Calculated properties

We ran r²SCAN+D3(BJ) on rhombohedral WLu$_3$Y$_3$O$_{12}$ (space group R3) and found that its E$_f$ is -3.66 eV/atom.
We ran SevenNet-l3i5 (machine-learned potential) on TaCo2B2 (space group I4/mmm) and found that its E$_f$ is -0.60 eV/atom.
When rhombohedral ordered NaMg$_{0.5}$Hg$_{0.5}$F$_3$ (space group R3) is calculated with rev-vdW-DF2, the E$_f$ is -2.60 eV/atom.
We ran r2SCAN on tetragonal GaNi$_2$Mg (space group P4/mmm) and found that its E$_f$ is -0.29 eV/atom.
We ran MACE-MPA-0 (machine-learned potential) on cubic Ni$_4$ZrMg (space group F$\bar{4}$3m) and found that its E$_f$ is -0.42 eV/atom.
We ran r2SCAN on rhombohedral WTeO$_6$ (space group R$\bar{3}$) and found that its E$_f$ is -1.60 eV/atom.
We ran MACE-MPA-0 (machine-learned potential) on tetragonal RhLa$_2$Se (space group P4/mmm) and found that its E$_f$ is -1.30 eV/atom.
When monoclinic Sn$_3$CdCaO$_8$ (space group Cm) is calculated with MACE-MPA-0+D3(BJ) (machine-learned potential), the E$_f$ is -2.04 eV/atom.